Computed values

We ran r2SCAN ΔSCF on a F interstitial defect paired with a F interstitial defect in monoclinic InGaZnO₄ (indium gallium zinc oxide) [P2/m, no. 10] (Ga and Zn ordered in rows, charge -2, on the O site with 2 Ga at 1.90 Å and 2 Zn at 1.99 to 2.34 Å, atom: F with 2 Ga at 1.91 to 1.96 Å, 1 Zn at 2.23 Å and 3 O at 2.41 to 2.46 Å, part of the defect) (remark: such values missed their lab check, which had only other elements) and found that its F 1s binding energy minus that of fluorine substituting for oxygen in charge state +1 is -1.86 eV, its initial-state term of ΔEB(F 1s) (reference: F on the O site, defect charge +1) is -2.29 eV and its final-state component of the F 1s CLS (vs. F_O with q = +1) is 0.43 eV.
We ran r2SCAN ΔSCF on r2SCAN+rVV10 geometries on an F atom (in CHF2; bonded to C; one of 2 alike) of reacted CF2 (turned into CHF2 (with H from the slab, on Ru)) on Ru(0001) fully covered with fcc-site H (adsorbed at a surface density of 0.99 × 10¹⁴ per cm²) (remark: not checked against measurements; other products may be lower) and found that its F 1s binding energy shift relative to F bonded to C in gas-phase CF₂ (work function of the adsorbate-free surface added) is -4.87 eV, its initial-state F 1s chemical shift referenced to C-bonded F in the free CF₂ molecule, after adding the surface's pre-adsorption work function is -1.91 eV and its F 1s final-state shift (screening part only) vs. C-bonded F in CF₂(g), after adding the adsorbate-free surface work function is -2.96 eV.
We ran PBEsol ΔSCF on r2SCAN geometries on a F-on-O substitution paired with a H interstitial defect in monoclinic zirconium oxide (charge 0, on the O site with 3 Zr at 2.05 to 2.16 Å, atom: F with 3 Zr at 2.17 to 2.31 Å and 6 O at 2.54 to 2.81 Å, part of the defect) (remark: such values missed their lab check, which had only other elements) and found that its F 1s binding energy minus that of fluorine substituting for oxygen in charge state +1 is -0.50 eV.
We ran r2SCAN ΔSCF on an As-on-N substitution paired with a F-on-N substitution in α-gallium(III) nitride (charge 0, atom: F with 3 Ga at 1.92 to 2.46 Å, part of the defect) (remark: such values missed their lab check, which had only other elements) and found that its F 1s binding energy minus that of fluorine substituting for nitrogen in charge state +2 is -1.78 eV, its initial-state term of ΔEB(F 1s) (reference: F on the N site, defect charge +2) is -2.10 eV and its final-state component of the F 1s CLS (vs. F_N with q = +2) is 0.32 eV.